{"formula": "zinc-blende GaP", "sg": "F-43m", "case": "O on P's site, net spin 1 μB at charge 0 and 0 μB at charge -1", "xc": "HISS", "remark": "this method missed its lab check", "acceptor ionization energy (0/-1) [eV]": 1.79, "(0/-1) charge transition level below the CBM [eV]": 0.76}
{"formula": "α-Si3N4", "sg": "P31c", "case": "As on Si's site, on the 6c site with 4 N neighbours at a mean 1.74 Å", "xc": "DD-RSH-CAM", "remark": "this method missed its lab check", "(+1/-1) charge transition level above the VBM [eV]": 4.25, "(+1/-1) charge transition level below the CBM [eV]": 3.00, "(-1/-3) charge transition level above the VBM [eV]": 5.86, "(-1/-3) charge transition level below the CBM [eV]": 1.40}